DFT results

1. LiAuS2 [C2/m], (010) surface plane, 12.4 Å thick layer: HSEsol CBM depth below vacuum 4.11 eV
2. V9MoW [Cm]: PBEsol average volume per atom 13.5 Å³/atom
3. Ag3Cu [P4/mmm], (110) surface plane, 8.0 Å thick layer: HSE06 calculated bandgap 0.00 eV
4. MgHgZn4S6 [P3m1], neutral Li interstitial, 36-atom cell, from the pure elements: PET-MAD-S 1.6 (machine-learned potential) defect formation energy -0.52 eV
5. V2RhPt3 [Pmm2]: PBEsol minimum optical phonon frequency ω_min at the Γ point (imaginary modes negative) 67.39 1/cm
6. Ag15In4Bi [P4/mmm], neutral Ag vacancy (site 2 of 6), supercell size: 40 atoms: r2SCAN electronic density of states near the Fermi level (within about 0.4 eV) 0.315 states/eV per atom
7. Na2ThAs2 [P-3m1], (10-11) surface plane, 10.3 Å thick layer: r2SCAN VBM depth below vacuum 4.56 eV
8. NbPtB [Cmcm], neutral Nb vacancy, 30-atom cell: r2SCAN electronic density of states near the Fermi level (within about 0.4 eV) 0.440 states/eV per atom